First-principles data

At the HSE06 level, a nearest-neighbor Cl_O–F_i pair in m-ZrO2 (remark: F_i can rearrange into a lower defect) shows a complex binding energy (Fermi energy at mid-gap, positive = bound) of 0.83 eV and a complex binding energy (Fermi energy at the conduction band edge, positive = bound) of 0.60 eV.